Computed values

[r²SCAN] MgYPt2(110) in P4/mmm, tetragonal, 9.8 Å film: N(E) within ~0.2 eV of EF = 0.367 states/eV per atom
[PBEsol] Ag3Cu2(11-20) in R-3m, rhombohedral, 11.1 Å film: N(E) within ~0.2 eV of EF = 0.352 states/eV per atom
[HSE06] CoGe2 in I4/mcm: N(E) within ~0.2 eV of EF = 0.286 states/eV per atom
[LDA] WMo2Cr(110) in P4mm, tetragonal, 8.7 Å film: N(E) within ~0.2 eV of EF = 0.947 states/eV per atom